DFT results

When YScGa2N4 (space group I-4) is calculated with PET-OMat-S+D3(BJ) (machine-learned potential), the lowest ω_opt(Γ) (< 0 if imaginary) is 175.5 cm⁻¹.
We ran PBEsol on Al4Sb3P (space group P-43m, cubic) (under biaxial strain of -3% in the (001) plane) and found that its lowest ω_opt(Γ) (< 0 if imaginary) is 59.23 cm⁻¹.
When B2 CuZr (under biaxial strain of -1.5% in the (111) plane) is calculated with PET-OMat-S (machine-learned potential), the lowest ω_opt(Γ) (< 0 if imaginary) is 149.7 cm⁻¹.
When epsilon-FeSi (space group P213, cubic) (under biaxial strain of +1.6% in the (001) plane) is calculated with SevenNet-l3i5 (machine-learned potential), the lowest ω_opt(Γ) (< 0 if imaginary) is 139.2 cm⁻¹.
When HfSi3C4 (space group P-4m2, tetragonal) is calculated with MACE-MPA-0 (machine-learned potential), the lowest ω_opt(Γ) (< 0 if imaginary) is 91.19 cm⁻¹.
We ran PET-MAD-S 1.6 (machine-learned potential) on SnSi7C8 (space group R3m, rhombohedral) and found that its lowest ω_opt(Γ) (< 0 if imaginary) is 77.87 cm⁻¹.
When YRu2Si2 (space group I4/mmm) is calculated with SevenNet-0 (machine-learned potential), the lowest ω_opt(Γ) (< 0 if imaginary) is 99.56 cm⁻¹.
When NiAs-type MnSe (under biaxial strain of +1% in the (0001) plane) is calculated with LDA, the lowest ω_opt(Γ) (< 0 if imaginary) is 106.6 cm⁻¹.
When AlBN2 (space group R3m, rhombohedral) (under biaxial strain of +2% in the (0001) plane) is calculated with r2SCAN, the lowest ω_opt(Γ) (< 0 if imaginary) is 314.5 cm⁻¹.
We ran PET-OMAD-S (machine-learned potential) on Ta2CSi (space group Pmc21, orthorhombic) (remark: doubtful: it relaxed to a cell whose proportions differ from the given one's by over 8%) and found that its lowest ω_opt(Γ) (< 0 if imaginary) is 81.25 cm⁻¹.
We ran PBE+D3(BJ) on MoSeS (space group P-6m2, hexagonal) and found that its lowest ω_opt(Γ) (< 0 if imaginary) is 22.62 cm⁻¹.
We ran PET-OMAD-S (machine-learned potential) on Li4AgCl5 (space group R-3m, rhombohedral) and found that its lowest ω_opt(Γ) (< 0 if imaginary) is 49.71 cm⁻¹.
We ran GFN1-xTB (tight binding) on Al3PAs2 (space group P3m1, trigonal) and found that its lowest ω_opt(Γ) (< 0 if imaginary) is 45.48 cm⁻¹.
We ran PET-MAD-S 1.6 (machine-learned potential) on Cu3TaAs2I2 (space group Cmm2, orthorhombic) and found that its lowest ω_opt(Γ) (< 0 if imaginary) is 49.96 cm⁻¹.
We ran MEAM (force field) on delta-TiN (uniaxially strained by +1% along [001]) and found that its lowest ω_opt(Γ) (< 0 if imaginary) is 511.0 cm⁻¹.
When CuInSe2 (space group P-4m2) (+1% uniaxial strain along [001]) is calculated with PBE, the lowest ω_opt(Γ) (< 0 if imaginary) is 52.76 cm⁻¹.
When BeSc2P2Se (space group P-6m2, hexagonal) is calculated with PET-OMat-S (machine-learned potential), the lowest ω_opt(Γ) (< 0 if imaginary) is 58.13 cm⁻¹.
We ran PET-OMat-S (machine-learned potential) on HfGeO4 (space group I-4m2, tetragonal) and found that its lowest ω_opt(Γ) (< 0 if imaginary) is 134.4 cm⁻¹.
When CSi3 (space group P-4m2) is calculated with PET-OMat-S (machine-learned potential), the lowest ω_opt(Γ) (< 0 if imaginary) is 216.0 cm⁻¹.
When gamma TiAl is calculated with r2SCAN, the lowest ω_opt(Γ) (< 0 if imaginary) is 280.8 cm⁻¹.
We ran PET-OMat-S (machine-learned potential) on La2Nb2O9 (space group C2/m) and found that its lowest ω_opt(Γ) (< 0 if imaginary) is -561.0 cm⁻¹.
We ran PBEsol on GeSi7 (space group Cm) (at 1.5 GPa) and found that its lowest ω_opt(Γ) (< 0 if imaginary) is 87.20 cm⁻¹.
We ran rev-vdW-DF2 on PtS2 (space group P-3m1) and found that its lowest ω_opt(Γ) (< 0 if imaginary) is 291.1 cm⁻¹.
When Mg3ZnO4 (space group Cmmm, orthorhombic) is calculated with PBEsol, the lowest ω_opt(Γ) (< 0 if imaginary) is 155.0 cm⁻¹.